Computed values

anatase TiO2 (space group #141), +2% (001) biaxial strain by Buckingham (force field) => energy relative to the unstrained cell 11.54 meV/atom, mean in-plane stress, positive in tension 7.922 GPa
zinc-blende ZnSe, +2% biaxial strain parallel to (111), zero out-of-plane strain by AM05 => energy relative to the unstrained cell 7.537 meV/atom, mean in-plane stress, positive in tension 2.746 GPa
rock-salt CaSe, -1% (001) biaxial strain by PBE+D3 => energy relative to the unstrained cell 2.147 meV/atom, mean in-plane stress, positive in tension -1.414 GPa
ZnSiN2 (space group R3m), -1.5% biaxial strain in the (0001) plane by revPBE+D3(BJ) => energy relative to the unstrained cell 6.114 meV/atom, mean in-plane stress, positive in tension -6.119 GPa
Au2S (space group #224), +2% biaxial strain parallel to (001), zero out-of-plane strain by PW91 => energy relative to the unstrained cell 7.950 meV/atom, mean in-plane stress, positive in tension 2.490 GPa
ordered Ge0.75Si0.25 (space group #115), uniaxial strain ε = +1.5% along [001] by MS2 => energy relative to the unstrained cell 1.606 meV/atom, uniaxial stress, positive in tension 1.668 GPa
tetragonal PtS, -4.5% (001) biaxial strain by GFN1-xTB (tight binding) (remark: doubtful: it relaxed to a cell whose proportions differ from the given one's by over 8%) => energy relative to the unstrained cell 19.62 meV/atom, mean in-plane stress, positive in tension -3.887 GPa
ordered In0.5Al0.5P (space group #115), +1.6% uniaxial deformation along [110], cell otherwise fixed by DFT-PBE => energy relative to the unstrained cell 1.777 meV/atom, uniaxial stress, positive in tension 1.687 GPa